Calculated properties

Task: estimate the TPSS result for titanium(II) hydride [P42/mnm] (remark: doubtful: it includes the strain energy of another functional's geometry).
Answer: energy relative to the fluorite structure 224.2 meV/atom